## β-gallium(III) oxide (space group #12), Al_Ga-Zn_Ga, charge 0, spin 1/2, on the Ga site with 4 O at a mean 1.84 Å and the Ga site with 6 O at a mean 2.00 Å, about C1 symmetry, nucleus: Zn with 4 O at 1.89 to 2.03 Å, part of the defect, 2.03 Å from the atom with the most spin
r2SCAN on HSE06 geometries results
remark: the isotropic part lacks core polarization
isotropic hyperfine coupling constant of ⁶⁷Zn: -12.0 MHz
⁶⁷Zn dipolar hyperfine coupling T (A∥ = a_iso + 2T): -2.17 MHz

## InGaZnO4 (space group P2/m), W on In's site next to interstitial F, Ga and Zn ordered in rows, charge +1, spin 1/2, on the In site with 6 O at a mean 2.19 Å, about Cs symmetry, nucleus: Zn with 4 O at 1.96 to 2.05 Å, 3.52 Å from the atom with the most spin, mean of 2 alike
DD-PBE0 on HSE06 geometries results
remark: sensitive to the k-mesh; the isotropic part lacks core polarization
isotropic hyperfine coupling constant of ⁶⁷Zn: 1.81 MHz
⁶⁷Zn dipolar hyperfine coupling T (A∥ = a_iso + 2T): 0.14 MHz

## aluminum nitride, Ga_Al-Zn_Al, charge 0, spin 1/2, about Cs symmetry, nucleus: Zn with 4 N at 1.96 to 2.21 Å, part of the defect, 2.21 Å from the atom with the most spin
DD-PBE0 on HSE06 geometries results
remark: the isotropic part lacks core polarization
isotropic hyperfine coupling constant of ⁶⁷Zn: -50.4 MHz
⁶⁷Zn dipolar hyperfine coupling T (A∥ = a_iso + 2T): 9.05 MHz

## wurtzite ZnO (space group P63mc), Li on Zn's site next to Mg on Zn's site, charge 0, spin 1/2, about Cs symmetry, nucleus: Zn with 4 O at 1.93 to 2.02 Å, 2.02 Å from the atom with the most spin
r2SCAN on HSE06 geometries results
remark: the isotropic part lacks core polarization
isotropic hyperfine coupling constant of ⁶⁷Zn: -14.3 MHz
⁶⁷Zn dipolar hyperfine coupling T (A∥ = a_iso + 2T): 2.38 MHz

## rutile SnO2 (space group P42/mnm), N on O's site next to Zn on Sn's site, charge 0, spin 1/2, about C1 symmetry, nucleus: Zn with 5 O at 1.92 to 2.22 Å, part of the defect, 2.46 Å from the atom with the most spin
PBEsol on HSE06 geometries results
remark: the isotropic part lacks core polarization
isotropic hyperfine coupling constant of ⁶⁷Zn: -4.83 MHz
⁶⁷Zn dipolar hyperfine coupling T (A∥ = a_iso + 2T): -2.96 MHz

## gallium(III) nitride, Mn_Ga-Zn_Ga, charge +1, spin 1, about Cs symmetry, nucleus: Zn with 4 N at 1.99 to 2.18 Å, part of the defect, 3.24 Å from the atom with the most spin
r2SCAN on HSE06 geometries results
remark: the isotropic part lacks core polarization
isotropic hyperfine coupling constant of ⁶⁷Zn: 3.27 MHz
⁶⁷Zn dipolar hyperfine coupling T (A∥ = a_iso + 2T): 0.35 MHz

## zinc-blende GaAs (space group F-43m), Si on As's site next to Zn on Ga's site, charge -1, spin 1/2, about C3v symmetry, nucleus: Zn with 3 As at 2.43 Å and 1 Si at 2.55 Å, part of the defect, 2.55 Å from the atom with the most spin
r2SCAN on HSE06 geometries results
remark: the isotropic part lacks core polarization
isotropic hyperfine coupling constant of ⁶⁷Zn: -0.24 MHz
⁶⁷Zn dipolar hyperfine coupling T (A∥ = a_iso + 2T): 10.2 MHz

## α-aluminum oxide, Ca_Al-Zn_Al, charge -1, spin 1/2, about C1 symmetry, nucleus: Zn with 5 O at 1.90 to 2.25 Å, part of the defect, 2.33 Å from the atom with the most spin
PBEsol on HSE06 geometries results
remark: the isotropic part lacks core polarization
isotropic hyperfine coupling constant of ⁶⁷Zn: -12.8 MHz
⁶⁷Zn dipolar hyperfine coupling T (A∥ = a_iso + 2T): -4.74 MHz

## rutile GeO2 (space group P42/mnm), Zn on Ge's site, charge +1, spin 3/2, about C2h symmetry, nucleus: Zn with 6 O at 1.95 to 2.06 Å, part of the defect, 2.06 Å from the atom with the most spin
DD-PBE0 on HSE06 geometries results
remark: the isotropic part lacks core polarization
isotropic hyperfine coupling constant of ⁶⁷Zn: -28.2 MHz
⁶⁷Zn dipolar hyperfine coupling T (A∥ = a_iso + 2T): -7.48 MHz

## cubic indium(III) oxide, Ti_In-Zn_In, charge +1, spin 1/2, on the In site with 6 O at a mean 2.19 Å and the In site with 6 O at a mean 2.19 Å, about C1 symmetry, nucleus: Zn with 4 O at 1.98 to 2.13 Å, part of the defect, 2.68 Å from the atom with the most spin
DD-PBE0 on HSE06 geometries results
remark: a lower, rearranged state exists; the isotropic part lacks core polarization
isotropic hyperfine coupling constant of ⁶⁷Zn: -15.9 MHz
⁶⁷Zn dipolar hyperfine coupling T (A∥ = a_iso + 2T): 1.09 MHz

## gallium(III) phosphide, Zn_Ga-H_i, charge -1, spin 1/2, about Cs symmetry, nucleus: Zn with 4 P at 2.33 to 2.42 Å and 1 H at 2.44 Å, part of the defect, 3.89 Å from the atom with the most spin
DD-PBE0 on HSE06 geometries results
remark: this charge is never the stable one; the isotropic part lacks core polarization
isotropic hyperfine coupling constant of ⁶⁷Zn: 35.3 MHz
⁶⁷Zn dipolar hyperfine coupling T (A∥ = a_iso + 2T): 2.08 MHz

## silicon, Zn_Si-Cr_i, charge 0, spin 2, about Cs symmetry, nucleus: Zn with 4 Si at 2.28 to 2.53 Å and 1 Cr at 2.45 Å, part of the defect, 2.45 Å from the atom with the most spin
HSE results
remark: the isotropic part lacks core polarization
isotropic hyperfine coupling constant of ⁶⁷Zn: -2.10 MHz
⁶⁷Zn dipolar hyperfine coupling T (A∥ = a_iso + 2T): -1.51 MHz